Formula  Space group  Theory  Result
Mg₆InAl  P4/mmm  r2SCAN+rVV10  electronic density of states near the Fermi level (within about 0.4 eV) 0.395 states/eV per atom
Rb₂NiH₄  I4/mmm  HSE  calculated lowest direct bandgap 3.039 eV